Simulation summary

| Compound | Functional | Remark | Hole barrier from the lower sheet into the upper [eV] |
|---|---|---|---|
| ScOBr on WSe2 | r2SCAN+rVV10 with HSE06 band edges | this method failed a lab check: barrier for holes | 2.90 |
| GeH/PbBi₂Te₄ van der Waals heterostructure | r2SCAN+rVV10 with HSE06 band edges | this method failed a lab check: barrier for holes | -0.449 |
| ZrSe₃/GaS van der Waals heterostructure | r2SCAN+rVV10 with HSE06 band edges | this method failed a lab check: barrier for holes | -1.04 |
| CdCl₂/CdPSe₃ van der Waals heterostructure | r2SCAN+rVV10 with HSE06 band edges | this method failed a lab check: barrier for holes | 2.76 |